InGaZnO$_{4}$ in the amorphous state, Zn atom (bonded to 4 O; 2.80 Å from the defect) at an O vacancy holding two H (charge +2; as one H on metal and a hydroxyl; the missing O was bonded to 3 In and 1 Zn; nearest metals Zn at 1.7 Å, In at 2.2 Å, In at 2.3 Å, In at 2.5 Å and Zn at 3.0 Å) by r2SCAN (remark: such values missed their lab check; a learned potential made the glass) → ⁶⁷Zn quadrupolar coupling constant C_Q 22.6 MHz, asymmetry η$_{Q}$ of the quadrupole coupling tensor 0.40